| compound | symmetry | case | method | remark | result | measured |
|---|---|---|---|---|---|---|
| MgZn3S3Te | P3m1 | iodine dopant on a tellurium site, 1 in 4 | MACE-MPA-0 (machine-learned potential) | - | substitution energy -0.08 eV | - |
| In2AlGaO6 | R3 | - | DFT (PBE) | - | bulk modulus B 178 GPa | - |
| LiCaSn | P-6m2 | Ni substituting for Li (3-fold site), 1 in 12 | r2SCAN meta-GGA | - | electronic density of states near the Fermi level (within about 0.4 eV) 0.479 states/eV per atom | - |
| tin(II) sulfide(010) surface | Pnma | 6.0 Å film | HSE06@PBE | - | conduction band minimum below the vacuum level 4.08 eV | SnS (Pnma): electron affinity = 3.65 eV (single crystal, 300 K, XPS and IPES) |
| barium iodide | P31m | neutral missing iodine atom (4-fold site), 27-atom cell, Ba-rich | MACE-MPA-0 (machine-learned potential) | - | E_f -0.62 eV | - |
| B20 cobalt monogermanide(001) surface | - | 9.3 Å film | DFT (PBE) | - | work function φ 4.47 eV | - |
| iron palladium(11-20) surface | R-3m | 9.3 Å film | MEAM (force field) | - | specific surface energy 2.02 J/m2 | - |
| GaAl3N2P2 | Pm | neutral missing aluminum atom (site 3 of 3), 32-atom cell | PBE+D3 | doubtful: the moment doesn't fit the electron count, so bands are partly filled on this k-mesh | computed largest energy gap near the Fermi level 0.647 eV; computed HOMO-LUMO energy gap ΔEHL 0.000 eV | - |
| SnSiGe2 | P3m1 | neutral missing germanium atom (next to 3 Ge and 1 Sn), 36-atom cell, from the pure elements | PET-OMAD-S (machine-learned potential) | - | E_f 2.21 eV | - |
| ScIn3Te4(100) surface | I-42m | 4.1 Å film | DFT (PBEsol) | - | ionization energy 4.99 eV | - |
| rocksalt lithium bromide(001) surface | - | 8.3 Å film | DFT (PBE) | - | specific surface energy 0.10 J/m2 | - |
| antifluorite potassium sulphide(111) surface | - | 16.6 Å film | DFT-LDA | - | ionization energy 3.50 eV | - |
| ScGa3Al2N6 | Cm | carbon dopant on a nitrogen site (next to 2 Ga and 2 Sc), 8.33% C | r2SCAN meta-GGA | - | net magnetic moment of the simulation cell (spin only) 0.999 μB; largest single-site spin moment (m_max) 0.388 μB | - |
| MnCoNi2 | Pmmm | - | PET-OMat-S (machine-learned potential) | - | volume per atom 11.4 A^3/atom | - |
| NiAs-type chromium antimonide(11-20) surface | P63/mmc | 4.0 Å film | DFT-LDA | - | electronic density of states near the Fermi level (within about 0.4 eV) 0.682 states/eV per atom; spin polarization near the Fermi level 38.65 %; largest single-site spin moment (m_max) 3.262 μB | - |
| Co | Fm-3m | (111) surface, 16.0 Å film | PW91 | doubtful: it includes the strain energy of another functional's geometry | specific surface energy 2.05 J/m2 | Co (Fm-3m): mean surface energy = 1.95 J/m² (solid at melting point) |
| yttrium orthoaluminate | R-3c | - | RPBE | doubtful: it includes the strain energy of another functional's geometry | formation enthalpy -3.10 eV/atom | YAlO3 (perovskite, Pnma): formation enthalpy = -1813.4 kJ/mol, or -3.7589 eV/atom (298 K) |
| HfSiC2 | P3m1 | - | PW91 | doubtful: it includes the strain energy of another functional's geometry | formation enthalpy -0.08 eV/atom | - |
| C54 titanium disilicide(001) surface | - | 10.6 Å film | PET-MAD-S 1.6 (machine-learned potential) | - | specific surface energy 1.95 J/m2 | - |
| Ba3Sr(110) surface | Fm-3m | 13.7 Å film | SevenNet-l3i5 (machine-learned potential) | - | specific surface energy 0.05 J/m2 | - |
| KNaI2(11-20) surface | R-3m | 9.4 Å film | DFT (PBEsol) | - | ionization energy 5.55 eV | - |
| MgZn3O4(010) surface | Amm2 | 3.9 Å film | PBE+D3(BJ) | doubtful: the cell's symmetry or starting geometry may have kept it from a lower structure | work function φ 5.19 eV | - |
| GaAl2 | C2/m | - | revPBE+D3(BJ) | doubtful: it includes the strain energy of another functional's geometry | formation enthalpy 0.05 eV/atom | - |
| Te2GeO6(010) surface | P21/c | 13.8 Å film | DFT (PBEsol) | - | mean nearest-neighbour (NN) spacing 1.889 Å; film thickness measured between the outermost atomic centers 12.73 Å; minimum atomic pair distance r_min 1.800 Å | - |